Formula; System; Functional; Remark; Result
gaseous CrCl3; name: chromium trichloride; binary-encounter-Bethe (BEB) theory on G0W0 levels//ωB97X-D3(BJ); not checked against measurements; "12 eV total electron ionisation (EI) cross-section 0.0938 Å²; 15 eV total electron ionisation (EI) cross-section 1.68 Å²; 20 eV total electron ionisation (EI) cross-section 4.90 Å²; 30 eV total electron ionisation (EI) cross-section 9.05 Å²; 50 eV total electron ionisation (EI) cross-section 12.4 Å²; 70 eV total electron ionisation (EI) cross-section 13.2 Å²"
gaseous MnCl3; name: manganese trichloride; binary-encounter-Bethe (BEB) theory on Hartree-Fock orbitals with an ωB97M-V threshold; "not checked against measurements; its ionization threshold is unsure"; 12 eV total electron ionisation (EI) cross-section 0.0364 Å²
gaseous LaCl3(py); name: trichloro(pyridine)lanthanum; binary-encounter-Bethe (BEB) theory on Hartree-Fock orbitals with an ωB97M-V threshold; not checked against measurements; "12 eV total electron ionisation (EI) cross-section 0.848 Å²; 15 eV total electron ionisation (EI) cross-section 4.46 Å²; 20 eV total electron ionisation (EI) cross-section 10.1 Å²; 30 eV total electron ionisation (EI) cross-section 17.8 Å²; 50 eV total electron ionisation (EI) cross-section 24.5 Å²; 70 eV total electron ionisation (EI) cross-section 25.8 Å²"
gaseous Zn(CH2SiMe3)Cl; name: chloro(trimethylsilylmethyl)zinc; binary-encounter-Bethe (BEB) theory on G0W0 levels//ωB97X-D3(BJ); not checked against measurements; "12 eV total electron ionisation (EI) cross-section 0.637 Å²; 15 eV total electron ionisation (EI) cross-section 3.06 Å²; 20 eV total electron ionisation (EI) cross-section 8.26 Å²; 30 eV total electron ionisation (EI) cross-section 15.5 Å²; 50 eV total electron ionisation (EI) cross-section 21.1 Å²; 70 eV total electron ionisation (EI) cross-section 22.1 Å²"
gaseous SiMe3(CF3); name: trimethyl(trifluoromethyl)silane; binary-encounter-Bethe (BEB) theory on Hartree-Fock orbitals with an ωB97M-V threshold; not checked against measurements; "12 eV total electron ionisation (EI) cross-section 0.0652 Å²; 15 eV total electron ionisation (EI) cross-section 0.744 Å²"
gaseous NbF5(py); name: pentafluoro(pyridine)niobium; binary-encounter-Bethe (BEB) theory on G0W0 levels//ωB97X-D3(BJ); not checked against measurements; "12 eV total electron ionisation (EI) cross-section 0.181 Å²; 15 eV total electron ionisation (EI) cross-section 1.14 Å²; 20 eV total electron ionisation (EI) cross-section 5.02 Å²; 30 eV total electron ionisation (EI) cross-section 11.9 Å²; 50 eV total electron ionisation (EI) cross-section 18.7 Å²; 70 eV total electron ionisation (EI) cross-section 21.2 Å²"
gaseous Si(NCO)4; name: tetrakis(isocyanato)silane; binary-encounter-Bethe (BEB) theory on G0W0 levels//ωB97X-D3(BJ); not checked against measurements; "12 eV total electron ionisation (EI) cross-section 0.0666 Å²; 15 eV total electron ionisation (EI) cross-section 1.31 Å²; 20 eV total electron ionisation (EI) cross-section 4.50 Å²; 30 eV total electron ionisation (EI) cross-section 10.8 Å²; 50 eV total electron ionisation (EI) cross-section 17.1 Å²; 70 eV total electron ionisation (EI) cross-section 19.3 Å²"
gaseous InBr3(NCMe); name: (acetonitrile)tribromoindium; binary-encounter-Bethe (BEB) theory on G0W0 levels//ωB97X-D3(BJ); not checked against measurements; "12 eV total electron ionisation (EI) cross-section 1.88 Å²; 15 eV total electron ionisation (EI) cross-section 5.57 Å²; 20 eV total electron ionisation (EI) cross-section 10.9 Å²; 30 eV total electron ionisation (EI) cross-section 17.8 Å²; 50 eV total electron ionisation (EI) cross-section 22.9 Å²; 70 eV total electron ionisation (EI) cross-section 23.5 Å²"
gaseous Si(O)MeCl; name: chloro(methyl)oxosilicon; binary-encounter-Bethe (BEB) theory on G0W0 levels//ωB97X-D3(BJ); not checked against measurements; "12 eV total electron ionisation (EI) cross-section 0.125 Å²; 15 eV total electron ionisation (EI) cross-section 1.07 Å²; 20 eV total electron ionisation (EI) cross-section 3.52 Å²; 30 eV total electron ionisation (EI) cross-section 7.06 Å²; 50 eV total electron ionisation (EI) cross-section 10.0 Å²; 70 eV total electron ionisation (EI) cross-section 10.7 Å²"
gaseous ScCl3(CO); name: carbonyltrichloroscandium; binary-encounter-Bethe (BEB) theory on G0W0 levels//ωB97X-D3(BJ); not checked against measurements; "12 eV total electron ionisation (EI) cross-section 0.0619 Å²; 15 eV total electron ionisation (EI) cross-section 2.41 Å²; 20 eV total electron ionisation (EI) cross-section 6.21 Å²; 30 eV total electron ionisation (EI) cross-section 11.4 Å²; 50 eV total electron ionisation (EI) cross-section 15.5 Å²; 70 eV total electron ionisation (EI) cross-section 16.3 Å²"
gaseous CrO2F; name: fluorodioxochromium; binary-encounter-Bethe (BEB) theory on G0W0 levels//ωB97X-D3(BJ); not checked against measurements; "12 eV total electron ionisation (EI) cross-section 0.0106 Å²; 15 eV total electron ionisation (EI) cross-section 0.288 Å²; 20 eV total electron ionisation (EI) cross-section 1.61 Å²; 30 eV total electron ionisation (EI) cross-section 3.76 Å²; 50 eV total electron ionisation (EI) cross-section 6.01 Å²; 70 eV total electron ionisation (EI) cross-section 6.92 Å²"
gaseous Ti(SiCl3)Cl3; name: trichloro(trichlorosilyl)titanium; binary-encounter-Bethe (BEB) theory on G0W0 levels//ωB97X-D3(BJ); not checked against measurements; "12 eV total electron ionisation (EI) cross-section 0.226 Å²; 15 eV total electron ionisation (EI) cross-section 3.25 Å²; 20 eV total electron ionisation (EI) cross-section 9.88 Å²; 30 eV total electron ionisation (EI) cross-section 18.4 Å²; 50 eV total electron ionisation (EI) cross-section 25.0 Å²; 70 eV total electron ionisation (EI) cross-section 26.1 Å²"
gaseous AlH2(OH); name: dihydrido(hydroxo)aluminium; binary-encounter-Bethe (BEB) theory on G0W0 levels//ωB97X-D3(BJ); not checked against measurements; "12 eV total electron ionisation (EI) cross-section 0.0701 Å²; 15 eV total electron ionisation (EI) cross-section 0.783 Å²; 20 eV total electron ionisation (EI) cross-section 2.20 Å²; 30 eV total electron ionisation (EI) cross-section 4.05 Å²; 50 eV total electron ionisation (EI) cross-section 5.45 Å²; 70 eV total electron ionisation (EI) cross-section 5.71 Å²"
gaseous SiH2(OMe)2; name: dimethoxysilane; binary-encounter-Bethe (BEB) theory on G0W0 levels//ωB97X-D3(BJ); not checked against measurements; "12 eV total electron ionisation (EI) cross-section 0.153 Å²; 15 eV total electron ionisation (EI) cross-section 1.18 Å²; 20 eV total electron ionisation (EI) cross-section 3.87 Å²; 30 eV total electron ionisation (EI) cross-section 8.16 Å²; 50 eV total electron ionisation (EI) cross-section 11.9 Å²; 70 eV total electron ionisation (EI) cross-section 12.9 Å²"
gaseous TeO2Cl2; name: dichlorodioxotellurium; binary-encounter-Bethe (BEB) theory on G0W0 levels//ωB97X-D3(BJ); not checked against measurements; "12 eV total electron ionisation (EI) cross-section 0.00140 Å²; 15 eV total electron ionisation (EI) cross-section 1.08 Å²; 20 eV total electron ionisation (EI) cross-section 4.02 Å²; 30 eV total electron ionisation (EI) cross-section 8.27 Å²; 50 eV total electron ionisation (EI) cross-section 12.1 Å²; 70 eV total electron ionisation (EI) cross-section 13.0 Å²"
gaseous CdH2; name: cadmium dihydride; binary-encounter-Bethe (BEB) theory on G0W0 levels//ωB97X-D3(BJ); not checked against measurements; "12 eV total electron ionisation (EI) cross-section 0.312 Å²; 15 eV total electron ionisation (EI) cross-section 1.12 Å²; 20 eV total electron ionisation (EI) cross-section 2.26 Å²; 30 eV total electron ionisation (EI) cross-section 4.00 Å²; 50 eV total electron ionisation (EI) cross-section 5.29 Å²; 70 eV total electron ionisation (EI) cross-section 5.55 Å²"